Computed values

| formula | space group | system | method | remark | result |
|---|---|---|---|---|---|
| CaY2Ru | - | (110) film, about 10 Å thick (on the ordered crystal's own axes), with Ba for the outermost Ca | r2SCAN | - | density of states within about 0.2 eV of the Fermi level 0.975 states/eV per atom |
| SrLaVO4 | Cmcm | - | HSE06 | doubtful: it includes the strain energy of another functional's geometry | formation energy -3.11 eV/atom |
| monoclinic Ba2Mg2ScBi4 | C2/m | (0 0 1) surface, 14.4 Å slab | PBEsol | - | computed band gap 0.00 eV |
| cubic Fe3As | Pm-3m | (1 1 1) surface, 8.3 Å slab | HSEsol | - | density of states within about 0.2 eV of the Fermi level 0.279 states/eV per atom; spin polarisation near the Fermi level -28.94 %; largest spin moment on one atom 3.065 μB |
| YRh2NiB | P2/m | - | v2-sregTM | - | density of states within about 0.4 eV of the Fermi level 0.147 states/eV per atom |
| orthorhombic V3GaC | Cmcm | (1 1 0) surface, 8.5 Å slab | r²SCAN+SOC | - | density of states within about 0.2 eV of the Fermi level 0.730 states/eV per atom |
| monoclinic Sc6S2Se | C2/m | - | PBEsol | - | volume 19.2 Å³/atom |
| tetragonal V5Cr4Zn | P4/mmm | (1 1 0) surface, 4.1 Å slab | r2SCAN | - | mean distance to the nearest neighbour 2.294 Å; distance between the film's outermost nuclei 2.550 Å; shortest distance between two atoms 2.182 Å |